First-principles data

r²SCAN predicts that an O atom (bonded to 1 In and 2 Ga; 3.35 Å from the defect) at an O vacancy holding one H (charge -1; as H on metal; the missing O was bonded to 2 In and 1 Zn; nearest metals Zn at 1.7 Å, In at 1.7 Å, In at 2.3 Å, Zn at 3.2 Å and In at 3.3 Å) in amorphous InGaZnO4 of low density (5.53 g/cm³) (remark: such values missed their lab check; a learned potential made the glass; metals trap two of the electrons, and in HSE06 such forms are almost never as stable as charge +1) has a nuclear quadrupole coupling constant C_Q of ¹⁷O of 3.81 MHz and an electric field gradient asymmetry parameter of 0.23.